Computed values

formula  system  method  remark  result
hydroxylated alpha-phase Al2O3 (0001) with 15.3 × 10¹⁴ bridging OH groups per cm²  Al atom (in C3H7AlO; bonded to O, and to 3 O of the surface) of the adsorbed product of the step O-H* + O-AlMe(OiPr)* → (O)2Al(OiPr)* + CH4 (earlier: AlMe2(OiPr) monomer binds at O-H and loses Me as CH4), coverage = 0.73/nm2  PBEsol ΔSCF on r2SCAN+rVV10 geometries  its lab check passed, but had no case like this; the product may have lower forms  EB(Al 2p3/2) − EB(substrate Al 2p3/2) 0.21 eV
bare NiAl(110)  surface Al atom (bonded to 6 Ni and 4 Al, and to O of the adsorbate; level with the adsorbate-free surface's top heavy atom) beside intact adsorbed hexafluoroacetylacetone (enol), coverage 1.08 per nm²  r2SCAN ΔSCF on r2SCAN+rVV10 geometries  its lab check passed, but had no case like this  EB(Al 2p3/2) − EB(substrate Al 2p3/2) 0.42 eV; initial-state contribution to the Al 2p3/2 core-level shift relative to the substrate peak 0.45 eV; relaxation contribution to the Al 2p3/2 chemical shift with respect to the substrate peak -0.03 eV
AlN(0001) with its top Al layer fully capped by NH2 and NH3 in a 3:1 ratio  surface Al atom (bonded to 3 N, and to F of the adsorbate; 1.9 Å below the adsorbate-free surface's top heavy atom) beside reacted HF (split into F (on Al) and H (on N)), coverage = 1.00/nm2  HSE06 ΔSCF on r2SCAN+rVV10 geometries  its lab check passed, but had no case like this; the slab has an unscreened polarization field; the slab's own field lowers the top's lines by roughly 0.55 eV against the substrate's; other products may be lower  EB(Al 2p3/2) − EB(substrate Al 2p3/2) 0.04 eV
clean RuAl(110)  Al atom (bonded to 3 Cl, and to 2 Ru and Al of the surface) of intact adsorbed AlCl3, coverage = 1.00/nm2  RPBE ΔSCF on r2SCAN+rVV10 geometries  its lab check passed, but had no case like this; at best metastable, as a reacted form is lower  EB(Al 2p3/2) − EB(substrate Al 2p3/2) 2.16 eV
Mo(110), with half a layer of O in threefold hollows (2×1)  Al atom (in C4H10AlO; bonded to O and C, and to 2 O of the surface) of reacted AlMe2(OiPr) (split into C4H10AlO (on Mo and O) and CH3 (on Mo)), coverage 0.89 per nm²  r2SCAN ΔSCF on r2SCAN+rVV10 geometries  not checked against measurements; other products may be lower  core-level Al 2p3/2 binding-energy shift (relative to Al bonded to O and 2 C in gaseous AlMe2(OiPr), after adding the adsorbate-free surface's work function) -0.25 eV; initial-state part of the Al 2p3/2 shift (relative to Al bonded to O and 2 C in gaseous AlMe2(OiPr), after adding the adsorbate-free surface's work function) 1.79 eV; final-state (screening) part of the Al 2p3/2 shift (relative to Al bonded to O and 2 C in gaseous AlMe2(OiPr), after adding the adsorbate-free surface's work function) -2.04 eV
silanol-terminated SiO2 (α-cristobalite, (101) face) with 4.9 single ≡Si–OH sites per nm²  Al atom (bonded to 4 Cl) of intact adsorbed Al2Cl6, coverage = 0.61/nm2  r2SCAN ΔSCF on r2SCAN+rVV10 geometries  not checked against measurements; partly dissociated, with a bond stretched by over 18%; at best metastable, as a reacted form is lower  Al 2p3/2 binding energy shift relative to Al bonded to 4 Cl in gas-phase Al2Cl6 -1.39 eV; Al 2p3/2 initial-state shift vs. Al bound to 4 Cl in Al2Cl6(g) -0.79 eV; electronic relaxation part of the aluminum 2p3/2 XPS shift, referenced to Al attached to 4 Cl in Al2Cl6 vapour -0.60 eV